Computed values

rev-vdW-DF2 predicts that CoCl2 on Co/Si-terminated CoSi(100) with 15.4 preadsorbed H atoms/nm² (slab area 1.17 × 10⁻¹⁴ cm² per cell) has a shortest Co-Si distance (adsorbate Co, surface Si) of 2.19 Å, a shortest cobalt-cobalt bond from adsorbate to surface of 2.51 Å, a shortest Cl-Co distance (adsorbate Cl, surface Co) of 2.26 Å and a d_max(Co-Cl) within the adsorbate of 2.22 Å.